Sc₆ZnSe₅ in C2/m, v(Sc)[0] defect (site 2 of 2), supercell of 36 atoms
functional: r²SCAN
mean outward relaxation of the nearest neighbours around the defect: -0.013 angstrom
largest host-atom relaxation distance: 0.095 angstrom

ZrPdAg in P63/mmc, neutral Zr-on-Pd antisite, 36-atom cell
functional: r²SCAN
remark: doubtful: the cell's symmetry or starting geometry may have kept it from a lower structure
mean outward relaxation of the nearest neighbours around the defect: 0.057 angstrom
largest host-atom relaxation distance: 0.205 angstrom

AgI in P63mc, neutral I vacancy (site 2 of 2), 32-atom cell
functional: r²SCAN+D3(BJ)
mean outward relaxation of the nearest neighbours around the defect: -0.189 angstrom
largest host-atom relaxation distance: 0.256 angstrom

SrHOI in C2/m, neutral O vacancy, 32-atom cell
functional: GGA-PBEsol
mean outward relaxation of the nearest neighbours around the defect: -1.112 angstrom
largest host-atom relaxation distance: 1.112 angstrom

BaPb₂I₆ in R3̄m, v(Ba)[0] defect, supercell of 36 atoms
functional: rVV10
mean outward relaxation of the nearest neighbours around the defect: -0.267 angstrom
largest host-atom relaxation distance: 0.268 angstrom

SnPtSe₄ in P3̄m1, v(Pt)[0] defect, supercell of 48 atoms
functional: r²SCAN+D3(BJ)
mean outward relaxation of the nearest neighbours around the defect: -0.113 angstrom
largest host-atom relaxation distance: 0.786 angstrom

SrPtAl₆ in P4/mmm, v(Sr)[0] defect, supercell of 32 atoms
functional: r²SCAN
mean outward relaxation of the nearest neighbours around the defect: -0.037 angstrom
largest host-atom relaxation distance: 0.124 angstrom

Co₂Ni₃Cu in P3̄m1, v(Ni)[0] defect, supercell of 36 atoms
functional: r²SCAN
mean outward relaxation of the nearest neighbours around the defect: -0.022 angstrom
largest host-atom relaxation distance: 0.058 angstrom